First-principles data

calcium gallium phosphide Ca$_{4}$GaP (P4/mmm, No. 123)
functional: PET-OMat-S (machine-learned potential)
bulk modulus K: 33 GPa

In$_{4}$P$_{2}$AsSb (P3m1, No. 156)
functional: PET-OMat-S+D3(BJ) (machine-learned potential)
bulk modulus K: 52 GPa